Simulation summary

tetragonal (P42/nmc) HfO2 with V on 6.25% of the cation sites and N on 3.12% of the anion sites, stress-free, one quasi-random Hf30V2O62N2 cell; LDA (remark: not checked against measurements; the tetragonal cell is distorted, and is tetragonal only on average); mean optical permittivity 5.45
Mg-doped m-HfO₂ (P21/c), 6.25 cat% Mg, with 3.12% compensating O vacancies, stress-free, one quasi-random Hf30Mg2O62 cell; r2SCAN+rVV10 (remark: not checked against measurements); mean optical permittivity 4.44
Ba-doped tetragonal (P42/nmc) Hf₀.₅Zr₀.₅O₂ with Ba on 3.12% of cation sites and compensating vacancies on 1.56% of O sites, clamped to the polar phase's (111) plane at -3% biaxial strain, in its own lowest orientation, one quasi-random Zr16Hf15BaO63 cell; LDA (remark: not checked against measurements; the tetragonal cell is distorted, and is tetragonal only on average); mean optical permittivity 5.17
Al-doped tetragonal (P42/nmc) HfO₂ with Al on 18.8% of cation sites and compensating vacancies on 4.69% of O sites, stress-free, one quasi-random Hf26Al6O61 cell; HSE06 (remark: not checked against measurements; the tetragonal cell is distorted, and is tetragonal only on average); mean optical permittivity 4.11
monoclinic (P21/c) Hf0.5Zr0.5O2 with Gd on 3.12% of the cation sites, Ga on 3.12% of the cation sites and compensating vacancies on 1.56% of the O sites, stress-free, one quasi-random Hf15Zr15GdGaO63 cell; r²SCAN (remark: not checked against measurements); mean optical permittivity 4.64
orthorhombic Pca2_1 HfO₂ with Gd and Sc on 6.25% and 6.25% of the cation sites and compensating V_O on 3.12% of the O sites, stress-free, one quasi-random Hf28Gd2Sc2O62 cell; r²SCAN (remark: not checked against measurements); mean optical permittivity 4.62
P42/nmc tetragonal ZrO₂:(Ta,N), Ta on 6.25% of cation sites, N on 3.12% of anion sites, stress-free, one quasi-random Zr30Ta2O62N2 cell; HSE06 (remark: not checked against measurements); mean optical permittivity 4.84
gallium and vanadium co-doped ZrO₂, monoclinic P21/c polymorph, 6.25% and 6.25% of cation sites respectively, stress-free, one quasi-random Zr28Ga2V2O64 cell; r²SCAN (remark: not checked against measurements); mean optical permittivity 4.98
tetragonal (P42/nmc) HfO2 with Mg on 6.25% of the cation sites and compensating vacancies on 3.12% of the O sites, clamped to the polar phase's (001) plane at 0% biaxial strain, in its own lowest orientation, one quasi-random Hf30Mg2O62 cell; r2SCAN+rVV10 (remark: not checked against measurements; the tetragonal cell is distorted, and is tetragonal only on average); mean optical permittivity 4.60
monoclinic (P21/c) Hf0.5Zr0.5O2 with Cr on 18.8% of the cation sites and compensating vacancies on 4.69% of the O sites, stress-free, one quasi-random Hf13Zr13Cr6O61 cell; PBEsol (remark: not checked against measurements; the gap is narrow, which makes responses unsure); mean optical permittivity 5.78
tetragonal (P42/nmc) HfO2 with N on 9.38% of the anion sites and compensating vacancies on 4.69% of the O sites, stress-free, Hf32O55N6 cell; LDA (remark: not checked against measurements; the cell is held, and may deform if free); mean optical permittivity 5.53
polar orthorhombic (Pca21) HfO2 with Zn on 9.38% of the cation sites and compensating vacancies on 4.69% of the O sites, stress-free, one quasi-random Hf29Zn3O61 cell; r2SCAN+rVV10 (remark: not checked against measurements); mean optical permittivity 4.64